Calculated properties

Rh diffusion by exchange with a vacancy in trimolybdenum silicide (Pm-3n, cubic) (Mo-site substitutional–vacancy pair, vacancy also on the Mo site) was studied in DFT-r2SCAN (remark: not checked against measurements), where its E_b(solute–vacancy), with E_b > 0 for attraction equals 0.78 eV.